| formula | space group | case | method | surface energy σ [J/m^2] | experiment |
|---|---|---|---|---|---|
| SnS | P212121 | (010) facet, terminated by half a plane of Sn, with Sn beneath | r2SCAN+rVV10 | 0.4 | - |
| Sn2H3CPO3Cl2 | P-1 | (010) surface, ending in H over H, HC and SnPOCl | r2SCAN+rVV10 | 0.1 | - |
| Pu2Pt2In | P4/mbm | (201) surface, ending in Pt over Pu | DFT (r2SCAN) | 1.0 | - |
| Ta3W | Cmcm | (001) surface, ending in Ta3W over Ta3W | DFT (r2SCAN) | 2.8 | - |
| RuO2 | P42/mnm | (100) surface, ending in O over Ru | DFT (r2SCAN) | 1.7 | - |
| BaMnIrO6 | P312 | (0001) facet, terminated by half a plane of Ba, with 3 O beneath | r2SCAN+U | 0.9 | - |
| KSmF4 | Pnma | (101) facet, F-terminated, with half a plane of F, K, half a plane of F and Sm beneath | DFT (r2SCAN) | 0.6 | - |
| SrPtGe3 | I4mm | (100) facet, SrPtGe3-terminated, with SrPtGe3 beneath | DFT (r2SCAN) | 0.8 | - |
| Ca3As2 | P-3m1 | (10-10) facet, terminated by half a plane of Ca, with CaAs beneath | r2SCAN+rVV10 | 0.9 | - |
| YPdGa2 | Cmcm | (110) facet, Y-terminated, with Pd beneath | DFT (r2SCAN) | 1.5 | - |
| NiTa3S6 | P6322 | (10-10) facet, terminated by half a plane of Ta2S4, with NiTa2S4 beneath | DFT (r2SCAN) | 1.4 | - |
| Al2O3 | Pbcn | (001) surface, ending in half a plane of O over O and Al | DFT (r2SCAN) | 2.0 | Al2O3 (phase not stated): mean surface energy 0.905 J/m² (polycrystal) |